Calculated properties

Compound  Method  Shortest adatom–Ag bond length at the global-minimum site [angstrom]  Height h at the preferred adsorption site, above the top atom of the clean surface [angstrom]  Bader charge at the lowest-energy site [e]  Absolute value of the Hirshfeld-projected spin moment on the adatom, most stable site [μ_B]
a single Co adatom on Ag(100)  r²SCAN+rVV10  2.58  1.52  0.22  2.13